DFT results

At the DFT (r2SCAN) level, Ni2CuAl3 (P4/mmm) shows a reflectance at 450 nm of 50 %, a reflectance at 550 nm of 58 %, a reflectance at 633 nm of 48 % and a reflectance at 650 nm of 46 %.
At the DFT (r2SCAN) level, HfPd8Sn2 (C2/m) shows a reflectance at 450 nm of 52 %, a reflectance at 550 nm of 53 %, a reflectance at 633 nm of 53 % and a reflectance at 650 nm of 53 %.
According to DFT (r2SCAN), ScY₃Ca₃S₈ (R3̄m) has a reflectance at 450 nm of 13 %, a reflectance at 550 nm of 10 %, a reflectance at 633 nm of 6 % and a reflectance at 650 nm of 6 %.
At the DFT (r2SCAN) level, In₃Ir₂Mg₃ (P6̄2m) shows a reflectance at 450 nm of 60 %, a reflectance at 550 nm of 65 %, a reflectance at 633 nm of 72 % and a reflectance at 650 nm of 73 %.
At the DFT (r2SCAN) level, Al₈Hf₃Y (R3m) shows a reflectance at 450 nm of 59 %, a reflectance at 550 nm of 62 %, a reflectance at 633 nm of 59 % and a reflectance at 650 nm of 59 %.
According to DFT (r2SCAN), Al₅Zr₂Si (Pbam) has a reflectance at 450 nm of 49 %, a reflectance at 550 nm of 51 %, a reflectance at 633 nm of 63 % and a reflectance at 650 nm of 65 %.
At the DFT (r2SCAN) level, La6N2Se3S (C2/m) shows a reflectance at 450 nm of 19 %, a reflectance at 550 nm of 9 %, a reflectance at 633 nm of 15 % and a reflectance at 650 nm of 23 %.
According to DFT (r2SCAN), CoY₃C₄ (P1̄) has a reflectance at 450 nm of 42 %, a reflectance at 550 nm of 46 %, a reflectance at 633 nm of 48 % and a reflectance at 650 nm of 50 %.
At the DFT (r2SCAN) level, YbH₂P₂O₇ (C2/c) shows a reflectance at 450 nm of 8 %, a reflectance at 550 nm of 10 %, a reflectance at 633 nm of 8 % and a reflectance at 650 nm of 8 %.
According to DFT (r2SCAN), Ir₆RhW₅ (Immm) has a reflectance at 450 nm of 59 %, a reflectance at 550 nm of 62 %, a reflectance at 633 nm of 63 % and a reflectance at 650 nm of 62 %.
At the r²SCAN+rVV10 level, Ca2N (P-3m1) shows a reflectance at 450 nm of 21 %, a reflectance at 550 nm of 19 %, a reflectance at 633 nm of 15 % and a reflectance at 650 nm of 14 %.
At the DFT (r2SCAN) level, Pd₃ZrHf (C2/m) shows a reflectance at 450 nm of 41 %, a reflectance at 550 nm of 39 %, a reflectance at 633 nm of 43 % and a reflectance at 650 nm of 43 %.